Calculated properties

| Compound | Symmetry | System | Functional | ρ_0λ along c [10⁻¹⁶ Ω m²] |
|---|---|---|---|---|
| LaAl2Sb2 | P-3m1 | on the lattice of LaAl2Ge2 | r2SCAN | 16.33 |
| tetragonal RuO2 (ruthenium dioxide) | P42/mnm, no. 136 | - | PBEsol | 11.18 |
| hexagonal MgAuSn | P63mc, no. 186 | - | PBEsol | 15.74 |
| tetragonal LaRu2Si2 | I4/mmm, no. 139 | - | PBEsol | 9.053 |